{"compound": "Ir4Au5Ni", "space_group": "P4/mmm, tetragonal", "system": "on the lattice of Ir4Rh5Ni", "method": "PBEsol", "density of states N(E) averaged over approximately EF ± 0.2 eV [states/eV per atom]": 1.227}
{"compound": "PtSi2O4", "space_group": "P21/c", "method": "GW (G0W0 from HSE06)", "calculated electronic band gap [eV]": 2.90}
{"compound": "NbNi3Te4", "space_group": "P-43m, cubic", "method": "PBEsol", "V/N [Å3/atom]": 22.7}
{"compound": "Au2LiSb", "space_group": "P4/mmm, tetragonal", "method": "LDA", "remark": "doubtful: it relaxed to a cell whose proportions differ from the given one's by over 8%; without LO-TO splitting", "top zone-centre optical mode [cm⁻¹]": 359}